Calculated properties

(110)-oriented silicon in which every top surface atom carries one H atom, etch step Cl2(g) → Cl (on a further Si) + Cl (on the site's own Si and its neighbour Si), with the surface's Si-Si and Si-Si parted (the first reaction of Cl2 near the Si-Si back bond of (*Si)(*SiH)2SiCl), in-plane cell area of 1.25 nm² / r2SCAN+rVV10 (remark: this method missed its lab check on barriers; a lower path may exist; another bond may react more easily) / energy barrier from the adsorbed reactants to the transition state: 0.66 eV / ΔETS vs. isolated reactants: 0.46 eV / Ea,rev: 1.04 eV / overall activation energy (maximum energy increase from any state to any subsequent state): 0.66 eV
unpassivated GaSb(110) surface, etch step *Ga + *SbH2 + HCl(g) → *Ga-Cl + SbH3(g) (HCl turning SbH2 into SbH3; once the site has reacted with 2 HCl), in-plane cell area of 1.58 nm² / HSE06-D3(BJ)//r2SCAN+rVV10 (remark: not checked against measurements; a higher saddle may lie on the way; the saddle covers only a later part of the step) / energy barrier from the adsorbed reactants to the transition state: 0.79 eV / ΔETS vs. isolated reactants: 0.31 eV
α-cristobalite SiO2 (101) slab, NH2 coverage 4.9 nm⁻², etch step (*O)3Si(OH) + H2O(g) → (*O)2Si(OH)2 + *OH (H2O breaking the Si-O back bond, with a neighbouring group of the surface as the proton's relay), in-plane cell area of 1.63 nm² / HSE06-D3(BJ)//r2SCAN+rVV10 with a ωB97M-V cluster correction (remark: r2SCAN+rVV10 missed its lab check on barriers; a higher saddle may lie on the way; the surface is metastable, as it has a lower form) / energy barrier from the adsorbed reactants to the transition state: 1.84 eV / ΔETS vs. isolated reactants: 1.32 eV / Ea,rev: 1.29 eV
bare Ge(100) with asymmetric dimers in a p(2×2) arrangement, reaction ZrCp(NMe2)3 → Zr(C5H5)(NMe2)2* + NMe2* (dissociative adsorption), surface supercell of 1.28 nm² / HSE06-D3(BJ)//r2SCAN+rVV10 (remark: r2SCAN+rVV10 missed its lab check on barriers; a higher saddle may lie on the way; the saddle covers only a later part of the step) / Ea from the start of the path: 0.01 eV / energy of the transition state above the separated reactants: -2.02 eV / overall activation energy, largest rise from any state to a later one: 0.01 eV
β-Si3N4(0001) with 6.0 Si-H and 6.0 NH per nm², etch step (*N)2(*NH)SiH + H2O(g) → (*N)2(*NH)Si(OH) + H2(g) (H2O replacing H), 1.50 nm² cell / HSE06-D3(BJ)//r2SCAN+rVV10 with a CCSD(T) cluster correction (remark: r2SCAN+rVV10 missed its lab check on barriers) / energy barrier from the adsorbed reactants to the transition state: 1.93 eV / ΔETS vs. isolated reactants: 1.57 eV / reverse activation energy relative to the adsorbed products: 2.66 eV / overall energy barrier (largest increase from any state to a subsequent one, including desorption): 1.93 eV
clean In2O3(111) surface of the bixbyite phase, ligand transfer O* + SOF2 → O-SOF* + F*, which hands F to a top In atom (originally bonded to 5 O), cell area 1.78 nm² / r2SCAN+rVV10 (remark: not checked against measurements; a higher saddle may lie on the way; a ligand has nearly transferred in the adsorbed state) / intrinsic activation energy (relative to the adsorbed reactant): 1.09 eV / overall energy barrier (largest energy rise from any state to any later state): 1.09 eV
hydroxylated m-ZrO2(001) slab carrying 7.5 bridging OH groups per square nanometre, reaction O-Ti(OiPr)3* + H2O → O-Ti(OH)(OiPr)2* + iPrOH (co-reactant's ligand exchange; following O-H* + Ti(OiPr)4 → O-Ti(OiPr)3* + iPrOH; the grafted Ti is bonded to two O and one OH of the surface), simulation cell of area 1.07 nm² / RPBE//r2SCAN+rVV10 (remark: r2SCAN+rVV10 missed its lab check on barriers; a lower path may exist; the barrier may be largely the molecule's release from another site) / Ea (from the adsorbed state): 1.51 eV / ΔETS (vs. separated reactants): 1.19 eV / reverse activation energy relative to the adsorbed products: 1.05 eV
α-AlF3 (01-12) surface with one additional AlF3 unit on it, ligand transfer F* + SnCl4 → Cl* + SnFCl3, which hands Cl to the added Al atom (originally bonded to 5 F), cell area 1.92 nm² / rev-vdW-DF2//r2SCAN+rVV10 (remark: r2SCAN+rVV10 missed its lab check on barriers; a lower path may exist) / intrinsic activation energy (relative to the adsorbed reactant): 1.69 eV / ΔETS (relative to the separated reactants): 0.57 eV / reverse activation energy from the adsorbed products: 1.55 eV / overall barrier including desorption (largest rise from any state to a later one): 1.77 eV
bare hexagonal La2O3(0001), etch step SOCl2(g) → Cl (on 2 La) + SOCl (on 1 La and 1 O), with the surface's La-O formed (SOCl2 breaking its S-Cl bond), 1.20 nm² cell / rev-vdW-DF2//r2SCAN+rVV10 (remark: not checked against measurements; a barrierless path may exist; the path starts from an adduct; the saddle covers only a later part of the step) / energy barrier from the adsorbed reactants to the transition state: 0.09 eV / ΔETS vs. isolated reactants: -0.76 eV
clean InSb(110), reaction AsH3(g) → AsH2* + H* (dissociative adsorption; AsH2 goes to the In atom and H to the Sb atom) at two bonded surface atoms (bare In and bare Sb), 1.80 nm² cell / ωB97M-V//r2SCAN+rVV10 (remark: r2SCAN+rVV10 missed its lab check on barriers) / activation barrier from the adsorbed state: 1.54 eV / energy of the transition state above the separated reactants: 0.95 eV / Ea,rev: 1.18 eV
amorphous La2Si2O7 network, reaction Si-O + HF → Si-F + H-O of one molecule with one Si-O bond, at the bond site of the lowest-energy saddle point identified / r2SCAN on r2SCAN+rVV10 geometries (remark: barely checked against measurements; a learned potential made the glass; probably about 0.2 eV too low, to judge by coupled cluster on molecules; the search is unsure in glasses with a metal; the molecule may have easier ways to react; the attacked bond doesn't fully break; includes the molecule's move from another atom, where it may react more easily) / transition-state energy above the molecule's lowest state beside the bond: 0.02 eV
fluorinated rutile SnO2(110) slab with 9.3 surface F per nm², ligand transfer F* + AlCl(CH3)2 → Cl* + AlF(CH3)2, which hands Cl to a top Sn atom (originally bonded to 5 O and 1 F), cell area 1.29 nm² / HSE06-D3(BJ)//r2SCAN+rVV10 (remark: r2SCAN+rVV10 missed its lab check on barriers; a barrierless path may exist; a higher saddle may lie on the way; a lower path may exist; a structure isn't fully relaxed; its electronic state is in doubt; other bonds change too; sensitive to the slab's thickness; the path was followed in a higher electronic state; the products lie above the transition state; the saddle covers only part of the step) / ETS − EIS: 1.27 eV / ΔETS (relative to the separated reactants): -0.68 eV
hydroxylated anatase TiO2(001), with 4.7 terminal OH per nm², reaction OH* + MeOH → OMe* + H2O (surface group's replacement), 1.28 nm² cell / ωB97M-V//r2SCAN+rVV10 (remark: not checked against measurements) / activation barrier from the adsorbed state: 0.45 eV / energy of the transition state above the separated reactants: -0.27 eV / reverse activation energy from the adsorbed products: 0.29 eV / overall energy barrier including desorption (largest rise from any state to a later one): 0.53 eV
amorphous Al2SiO5 network, reaction Al-O + H2 → Al-H + H-O of one molecule with one Al-O bond, at the bond site of the lowest-energy saddle point identified / r2SCAN on r2SCAN+rVV10 geometries (remark: barely checked against measurements; a learned potential made the glass; probably about 0.2 eV too low, to judge by coupled cluster on molecules; the search is unsure in glasses with a metal) / transition-state energy above the molecule's lowest state beside the bond: 0.83 eV
hydroxylated α-Al2O3(0001) (15.3 bridging OH nm⁻²), reaction O-H* + Ti(OEt)4 → O-Ti(OEt)3* + EtOH (first ligand exchange), simulation cell of area 1.37 nm² / RPBE//r2SCAN+rVV10 (remark: r2SCAN+rVV10 missed its lab check on barriers) / Ea (from the adsorbed state): 0.79 eV / ΔETS (vs. separated reactants): 1.27 eV / reverse activation energy relative to the adsorbed products: 0.58 eV / overall energy barrier including desorption (largest rise from any state to a subsequent one): 1.27 eV
bare (100) facet of TiN, etch step CF4(g) → CF3 (on 2 Ti) + F (on 1 Ti) (CF4 breaking its C-F bond), cell area 1.16 nm² / rev-vdW-DF2//r2SCAN+rVV10 (remark: not checked against measurements) / intrinsic activation energy (relative to the adsorbed reactant): 0.82 eV / ΔETS (relative to the separated reactants): 0.62 eV / reverse reaction barrier: 2.85 eV / overall energy barrier (largest energy rise from any state to any later state): 0.82 eV